Simulation summary

formula  symmetry  method  calculated E_g (direct) [eV]
calcite CaCO3  R-3c  HSE06  7.32
sodium lithium titanium oxide (Na3LiTi2O6)  No. 12  r2SCAN  3.73
Cs2InCl4  C2/m  HSE06  2.32
vacancy-ordered double perovskite Cs2TiBr6  -  HSE06  2.78